Calculated properties

Sn5Pb3S2Se2Te4 (P1) | r2SCAN | mixing energy relative to Pb4SSeTe2 and Sn4SSeTe2 in the C2/m structure -3.035 meV atom⁻¹